WCo5 (P-62m) (on the lattice of CuCo5) was studied in HISS (remark: doubtful: the cell isn't fully relaxed), where its calculated band gap equals 0.0 eV.
Zn2MgSeTe2 (P3m1) was studied in MS-PBEl, where its hole mass (harmonic mean over directions) equals 0.283 m_e.
Within hybrid DFT (HSE06), MoTaTi2C4 (P2/m) is found to have a calculated band gap of 0.0 eV.
zircon-type VScO4 (I41/amd) was studied in DFT (r2SCAN), where its mean lattice thermal conductivity at 300 K equals 4.426 W/(m K), its lattice thermal conductivity across the c axis at 300 K equals 4.532 W/(m K), its lattice thermal conductivity along the c axis at 300 K equals 4.213 W/(m K) and its mean lattice thermal conductivity at 300 K with a single isotope of each element equals 4.429 W/(m K).